Simulation summary

crystal & space group & functional & remark & result \\
\hline
BiPd$_{2}$ & P$\bar{6}$2m & PET-MAD-S 1.6 (machine-learned potential) & - & VRH shear modulus G 14.76 GPa; modulus of elasticity (Hill average) 42.39 GPa; single-crystal elastic constant C11 152.9 GPa; single-crystal elastic constant C12 119.4 GPa; single-crystal elastic constant C13 94.84 GPa; single-crystal elastic constant C33 112.5 GPa \\
LaPt2ZnSi & P4/nmm & PET-MAD-S 1.6 (machine-learned potential) & - & VRH shear modulus G 22.69 GPa; modulus of elasticity (Hill average) 64.04 GPa; single-crystal elastic constant C11 172.5 GPa; single-crystal elastic constant C12 74.67 GPa; single-crystal elastic constant C13 108.6 GPa; single-crystal elastic constant C33 156.4 GPa \\
ordered CuAlTe$_{0.25}$Se$_{0.75}$S & P1 & PET-MAD-S 1.6+D3(BJ) (machine-learned potential) & - & VRH shear modulus G 30.62 GPa; modulus of elasticity (Hill average) 80.84 GPa; highest Gamma-point phonon wavenumber of the calculated cell 431.6 cm⁻¹; energy relative to the composition-weighted average of CuAlSeS and CuAlTeS in their P$\bar{4}$ forms 4.331 meV per atom; ν$_{VRH}$ 0.320; isotropic aggregate V$_{P}$ 5.130 km s⁻¹ \\
Al$_{2}$Ga$_{2}$Mn$_{3}$O$_{12}$Y & C2/m & DFT (PBEsol) & not the ground state & VRH shear modulus G 115.8 GPa; modulus of elasticity (Hill average) 295.2 GPa; highest Gamma-point phonon wavenumber of the calculated cell 668.6 cm⁻¹; max. atomic spin moment m$_{s}$ 3.332 Bohr magnetons; energy relative to the composition-weighted average of YMn$_{3}$Al$_{4}$O$_{12}$ and YMn$_{3}$Ga$_{4}$O$_{12}$ in their Im$\bar{3}$ forms 3.715 meV per atom; ν$_{VRH}$ 0.275 \\
FeHf$_{2}$Sn$_{2}$Zr$_{4}$ & Amm2 & PET-OMat-S (machine-learned potential) & - & VRH shear modulus G 56.52 GPa; modulus of elasticity (Hill average) 144.2 GPa; highest Gamma-point phonon wavenumber of the calculated cell 206.8 cm⁻¹; energy relative to the composition-weighted average of Zr$_{6}$FeSn$_{2}$ and Hf$_{6}$FeSn$_{2}$ in their P$\bar{6}$2m forms 15.93 meV per atom; ν$_{VRH}$ 0.276; isotropic aggregate V$_{P}$ 4.549 km s⁻¹ \\
GeSi$_{3}$VW & Amm2 & MACE-MPA-0 (machine-learned potential) & - & VRH shear modulus G 143.6 GPa; modulus of elasticity (Hill average) 347.0 GPa; ν$_{VRH}$ 0.208; isotropic aggregate V$_{P}$ 6.983 km s⁻¹; shear sound speed (polycrystalline) 4.239 km s⁻¹; Debye temperature derived from elastic moduli 584.7 K \\
LaAuGa2 & Cmcm & PET-OMat-S (machine-learned potential) & - & VRH shear modulus G 39.55 GPa; modulus of elasticity (Hill average) 100.7 GPa; ν$_{VRH}$ 0.274; isotropic aggregate V$_{P}$ 3.711 km s⁻¹; shear sound speed (polycrystalline) 2.072 km s⁻¹; Debye temperature derived from elastic moduli 247.3 K \\
Ni4Mn3Fe & I4/mmm & PET-OMat-S (machine-learned potential) & doubtful: it relaxed to a cell whose proportions differ from the given one's by over 8% & VRH shear modulus G 40.47 GPa; modulus of elasticity (Hill average) 110.6 GPa; highest Gamma-point phonon wavenumber of the calculated cell 290.2 cm⁻¹; energy relative to the composition-weighted average of NiFe and NiMn in their P4/mmm forms 34.89 meV per atom; ν$_{VRH}$ 0.367; isotropic aggregate V$_{P}$ 4.967 km s⁻¹ \\
AuCuLu$_{2}$ & Pmc2$_{1}$ & PET-OMat-S (machine-learned potential) & - & VRH shear modulus G 30.58 GPa; modulus of elasticity (Hill average) 82.15 GPa; ν$_{VRH}$ 0.343; isotropic aggregate V$_{P}$ 3.285 km s⁻¹; shear sound speed (polycrystalline) 1.605 km s⁻¹; Debye temperature derived from elastic moduli 193.5 K \\
ordered Cd$_{0.25}$Hg$_{0.25}$Zn$_{0.5}$Se & Pm & Stillinger-Weber (force field) & - & VRH shear modulus G 26.11 GPa; modulus of elasticity (Hill average) 68.36 GPa; highest Gamma-point phonon wavenumber of the calculated cell 317.4 cm⁻¹; ν$_{VRH}$ 0.309; isotropic aggregate V$_{P}$ 3.884 km s⁻¹; shear sound speed (polycrystalline) 2.042 km s⁻¹ \\
Ga4Se3Te3 & Cm & DFT (PBEsol) & - & VRH shear modulus G 17.85 GPa; modulus of elasticity (Hill average) 44.11 GPa; ν$_{VRH}$ 0.236; isotropic aggregate V$_{P}$ 3.102 km s⁻¹; shear sound speed (polycrystalline) 1.824 km s⁻¹ \\
ScBiSb2Se6 & Cm & MACE-MPA-0+D3(BJ) (machine-learned potential) & - & VRH shear modulus G 18.28 GPa; modulus of elasticity (Hill average) 46.72 GPa; ν$_{VRH}$ 0.278 \\